Ba2Sr2Sn15 in R-3m, no. 166 by r2SCAN meta-GGA → EFG V_zz (Ba) 3.89 ×10²¹ V/m², η of the EFG at Ba 0.00, modulus of the barium nuclear quadrupole coupling e²Qq/h 22.2 MHz, highest-frequency Ba NQR line 11.1 MHz, EFG V_zz (Sr) 3.30 ×10²¹ V/m², η of the EFG at Sr 0.00
Ba2Mg3Ga in R-3m, no. 166 by r2SCAN meta-GGA → EFG V_zz (Ba) -2.30 ×10²¹ V/m², η of the EFG at Ba 0.00, modulus of the barium nuclear quadrupole coupling e²Qq/h 13.1 MHz, highest-frequency Ba NQR line 6.56 MHz, EFG V_zz (Mg) -0.36 ×10²¹ V/m², η of the EFG at Mg 0.33
La3AgSiS7 in P63 by r2SCAN meta-GGA → EFG V_zz (Ag) 16.2 ×10²¹ V/m², η of the EFG at Ag 0.00, EFG V_zz (La) -7.59 ×10²¹ V/m², η of the EFG at La 0.94, modulus of the lanthanum nuclear quadrupole coupling e²Qq/h 37.8 MHz, highest-frequency La NQR line 7.32 MHz
ScGa(BO3)2 in R-3, no. 148 by r2SCAN meta-GGA → EFG V_zz (Sc) -2.61 ×10²¹ V/m², η of the EFG at Sc 0.00, modulus of the scandium nuclear quadrupole coupling e²Qq/h 13.9 MHz, highest-frequency Sc NQR line 2.98 MHz, EFG V_zz (Ga) -1.07 ×10²¹ V/m², η of the EFG at Ga 0.00